Computed values

r2SCAN+rVV10 gives AlN with dual cation substitution by Ca (12.5%) and Si (12.5%) in the layered-hexagonal (h-BN-type) phase, layers held planar (stress-free, one quasi-random Al36Ca6Si6N48 cell) an effective coordination number of Al of 4.3, a mean bond length at Al sites of 1.945 angstrom, an effective coordination number of Si of 4.4, a mean bond length at Si sites of 1.849 angstrom, an effective coordination number of Ca of 4.8 and a mean bond length at Ca sites of 2.224 angstrom.
r2SCAN+rVV10 gives tetragonal (P42/nmc) Hf₀.₅Zr₀.₅O₂ co-doped with Al on 3.12% and Ga on 3.12% of the cation sites, with compensating vacancies on 1.56% of the O sites (stress-free, one quasi-random Hf15Zr15AlGaO63 cell) (remark: the tetragonal cell is distorted, and is tetragonal only on average; the atoms moved further after the cell was relaxed, which leaves some stress) an effective coordination number of Al of 4.0, a mean bond length at Al sites of 1.822 angstrom, an effective coordination number of Hf of 6.3, a mean bond length at Hf sites of 2.118 angstrom, an effective coordination number of Zr of 6.6 and a mean bond length at Zr sites of 2.145 angstrom.
r2SCAN+rVV10 gives rock salt Al0.75Sc0.25N with In on 8.33% of the cation sites (stress-free, one quasi-random Al32Sc12In4N48 cell) an effective coordination number of Al of 5.8, a mean bond length at Al sites of 2.069 angstrom, an effective coordination number of Sc of 5.9, a mean bond length at Sc sites of 2.168 angstrom, an effective coordination number of In of 5.9 and a mean bond length at In sites of 2.207 angstrom.
r2SCAN+rVV10 gives wurtzite Al0.67Sc0.33N with Be on 12.5% of the cation sites and compensating vacancies on 4.17% of the N sites (stress-free, one quasi-random Al26Sc16Be6N46 cell) an effective coordination number of Al of 3.9, a mean bond length at Al sites of 1.896 angstrom, an effective coordination number of Sc of 4.0, a mean bond length at Sc sites of 2.086 angstrom, an effective coordination number of Be of 3.1 and a mean bond length at Be sites of 1.731 angstrom.
r2SCAN+rVV10 gives wurtzite Al0.75Sc0.25N with Ga on 16.7% of the cation sites ((0001) film at +2% biaxial strain, one quasi-random Al28Sc12Ga8N48 cell) an effective coordination number of Al of 4.0, a mean bond length at Al sites of 1.916 angstrom, an effective coordination number of Ga of 4.0, a mean bond length at Ga sites of 1.971 angstrom, an effective coordination number of Sc of 4.0 and a mean bond length at Sc sites of 2.095 angstrom.
r2SCAN+rVV10 predicts that AlN with dual cation substitution by Ca (33.3%) and Ta (16.7%) in the layered-hexagonal (h-BN-type) phase, layers held planar (stress-free, one quasi-random Al24Ca16Ta8N48 cell) has an effective coordination number of Al of 4.0, a mean bond length at Al sites of 1.960 angstrom, an effective coordination number of Ta of 4.6, a mean bond length at Ta sites of 2.025 angstrom, an effective coordination number of Ca of 4.8 and a mean bond length at Ca sites of 2.307 angstrom.
r2SCAN+rVV10 predicts that rock salt AlN with Ca on 33.3% of the cation sites and V on 16.7% of the cation sites (stress-free, one quasi-random Al24Ca16V8N48 cell) has an effective coordination number of Al of 4.5, a mean bond length at Al sites of 1.991 angstrom, an effective coordination number of V of 3.5, a mean bond length at V sites of 1.843 angstrom, an effective coordination number of Ca of 5.5 and a mean bond length at Ca sites of 2.375 angstrom.
r2SCAN+rVV10 gives tetragonal (P42/nmc) HfO2 with Al on 3.12% of the cation sites and Nb on 3.12% of the cation sites (stress-free, one quasi-random Hf30AlNbO64 cell) an effective coordination number of Al of 4.0, a mean bond length at Al sites of 1.817 angstrom, an effective coordination number of Hf of 6.4, a mean bond length at Hf sites of 2.124 angstrom, an effective coordination number of Nb of 4.9 and a mean bond length at Nb sites of 1.956 angstrom.
r2SCAN+rVV10 predicts that wz-AlN with a cation-site Yb concentration of 25% (stress-free, one quasi-random Al36Yb12N48 cell) has an effective coordination number of Al of 4.0, a mean bond length at Al sites of 1.910 angstrom, an effective coordination number of Yb of 4.0, a mean bond length at Yb sites of 2.181 angstrom, an effective coordination number of N of 3.6 and a mean bond length at N sites of 1.941 angstrom.
r2SCAN+rVV10 predicts that rocksalt-structured Al₀.₆₇Sc₀.₃₃N with substitutional Ge (6.25% of cation sites) and charge-compensating cation vacancies (2.08% of cation sites) (stress-free, one quasi-random Al28Sc16Ge3N48 cell) has an effective coordination number of Al of 5.8, a mean bond length at Al sites of 2.064 angstrom, an effective coordination number of Sc of 5.9, a mean bond length at Sc sites of 2.165 angstrom, an effective coordination number of Ge of 5.8 and a mean bond length at Ge sites of 2.049 angstrom.
r2SCAN+rVV10 predicts that polar o-ZrO₂ co-doped on the cation sublattice with Al (6.25%) and W (3.12%) (stress-free, one quasi-random Zr29Al2WO64 cell) has an effective coordination number of Al of 5.5, a mean bond length at Al sites of 1.947 angstrom, an effective coordination number of Zr of 6.4, a mean bond length at Zr sites of 2.133 angstrom, an effective coordination number of W of 5.4 and a mean bond length at W sites of 1.896 angstrom.
r2SCAN+rVV10 predicts that layered hexagonal (held flat) AlN with In on 33.3% of the cation sites (stress-free, one quasi-random Al32In16N48 cell) has an effective coordination number of Al of 4.1, a mean bond length at Al sites of 1.954 angstrom, an effective coordination number of In of 4.6, a mean bond length at In sites of 2.159 angstrom, an effective coordination number of N of 4.0 and a mean bond length at N sites of 2.003 angstrom.
r2SCAN+rVV10 predicts that layered hexagonal (held flat) Al0.75Sc0.25N with Ti on 18.8% of the cation sites and compensating vacancies on 6.25% of the cation sites (stress-free, one quasi-random Al24Sc12Ti9N48 cell) has an effective coordination number of Al of 4.4, a mean bond length at Al sites of 1.966 angstrom, an effective coordination number of Ti of 4.6, a mean bond length at Ti sites of 1.971 angstrom, an effective coordination number of Sc of 4.7 and a mean bond length at Sc sites of 2.105 angstrom.
r2SCAN+rVV10 gives Ca-Zr codoped zincblende AlN with 4.17% and 4.17% of the cations replaced, respectively (stress-free, one quasi-random Al44Ca2Zr2N48 cell) an effective coordination number of Al of 4.0, a mean bond length at Al sites of 1.898 angstrom, an effective coordination number of Zr of 4.0, a mean bond length at Zr sites of 2.052 angstrom, an effective coordination number of Ca of 4.0 and a mean bond length at Ca sites of 2.216 angstrom.
r2SCAN+rVV10 predicts that antipolar orthorhombic Pbca HfO₂ with an aluminum cation fraction of 6.25% and a compensating oxygen-vacancy concentration of 1.56% of O sites (stress-free, one quasi-random Hf30Al2O63 cell) has an effective coordination number of Al of 5.7, a mean bond length at Al sites of 1.966 angstrom, an effective coordination number of Hf of 6.7, a mean bond length at Hf sites of 2.126 angstrom, an effective coordination number of O of 3.4 and a mean bond length at O sites of 2.113 angstrom.
r2SCAN+rVV10 predicts that zincblende Al₀.₈₃Sc₀.₁₇N with 12.5% In cation substitution (stress-free, one quasi-random Al34Sc8In6N48 cell) has an effective coordination number of Al of 4.0, a mean bond length at Al sites of 1.907 angstrom, an effective coordination number of Sc of 4.0, a mean bond length at Sc sites of 2.068 angstrom, an effective coordination number of In of 4.0 and a mean bond length at In sites of 2.125 angstrom.